Compound; Symmetry; System; Theory; Result
rhombohedral CdCrS2; R3m; -; DFT-LDA; calculated electronic band gap 0.00 eV
monoclinic ordered Cd0.5Mg0.5Cl2; C2/m; -; PBE+D3(BJ); ⟨d⟩ from the Mg site to its 6 NNs 2.527 Å
β-quartz GeO2; -; -; SevenNet-0 (machine-learned potential); relative energy vs. the Fd-3m polymorph -68.25 meV atom⁻¹
orthorhombic TiSnS4; Imma; -1% uniaxial strain along [010]; SevenNet-l3i5 (machine-learned potential); volume per atom 22.5 Å³/atom
orthorhombic ordered Si0.5Ge0.5; Imm2; -1% biaxial strain in the (001) plane; DFT (PBEsol); volume per atom 22.2 Å³/atom
orthorhombic VHfTa2Ge2; Amm2; at 6 GPa; LAK; average DOS within approximately ±0.2 eV of the Fermi level 0.611 states/eV per atom
Cs2AgBiBr6 double perovskite; -; -2.25% uniaxial strain along [111]; DFT (PBEsol); "directionally averaged hole effective mass (harmonic mean) 0.344 mₑ; total energy per atom referenced to zero strain 1.153 meV atom⁻¹; uniaxial stress (tension positive) -0.453 GPa"
rhombohedral CdPbSTe; R3m; -; r2SCAN meta-GGA; volume per atom 27.2 Å³/atom
cubic CuGa2O4; Fd-3m; on the lattice of CuRh2O4; DFT-LDA; magnetic moment per atom 0.13 μ_B/atom
1T-HfSe2; -; -1.5% biaxial strain in the (0001) plane; SevenNet-0+D3(BJ) (machine-learned potential); "total energy per atom referenced to zero strain 4.185 meV atom⁻¹; mean biaxial stress (tension positive) -1.880 GPa"
hexagonal YTaFe4; P-6m2; no spin; DFT (PBE); volume per atom 13.8 Å³/atom
tetragonal ordered Hf0.25Ti0.75; P4/mmm; -; PET-OMAD-S (machine-learned potential); lowest zone-center optical phonon frequency (negative if imaginary) 101.3 cm^-1